Simulation summary

According to ωB97M-V/SMD//B3LYP-D4, TS1 for Si–Sn cleavage by HF in the SiGeSn cluster model SiH3-SnH3 in aqueous solution (3 further explicit waters, etchant at 1 mol/L, associative path; at this point: Si-F forms and 2 H transfers) has a Si(central)–Sn(leaving) Wiberg index of 0.79, an intrinsic atomic orbital partial charge on the central silicon atom of 0.64 e, an intrinsic atomic orbital (IAO) charge of the departing tin of 0.26 e and a Si-F WBO (bond being formed) of 0.28.
At the ωB97M-V/SMD//B3LYP-D4 level, TS1 for Si–Sn cleavage by HF in the SiGeSn cluster model SiH2(OH)-SnH3 in aqueous solution (3 further explicit waters, etchant at 1 mol/L, associative path; at this point: Si-F forms and 2 H transfers) shows a Si(central)–Sn(leaving) Wiberg index of 0.92, an intrinsic atomic orbital partial charge on the central silicon atom of 0.86 e, an intrinsic atomic orbital (IAO) charge of the departing tin of 0.39 e and a Si-F WBO (bond being formed) of 0.32.
At the ωB97M-V/SMD//B3LYP-D4 level, the first intermediate of Si–Sn bond scission in SiH3-SnH3 (SiGeSn cluster model) by HF in water (3 further explicit waters, etchant at 1 mol/L, associative path; at this point: adduct) shows a Si(central)–Sn(leaving) Wiberg index of 0.72, an intrinsic atomic orbital partial charge on the central silicon atom of 0.71 e, an intrinsic atomic orbital (IAO) charge of the departing tin of 0.19 e and a bond order (Wiberg) of the new Si–F linkage of 0.33.
According to ωB97M-V/SMD//B3LYP-D4, the first intermediate of Si–Sn bond scission in SiH2(OH)-SnH3 (SiGeSn cluster model) by HF in water (3 further explicit waters, etchant at 1 mol/L, associative path; at this point: adduct) has a Si(central)–Sn(leaving) Wiberg index of 0.91, an intrinsic atomic orbital partial charge on the central silicon atom of 0.88 e, an intrinsic atomic orbital (IAO) charge of the departing tin of 0.38 e and a bond order (Wiberg) of the new Si–F linkage of 0.36.